| Formula | Space group | Functional | Shear modulus [GPa] | Young's modulus [GPa] |
|---|---|---|---|---|
| Co2NiPt intermetallic | Cmcm | DFT-r2SCAN | 82 | 220 |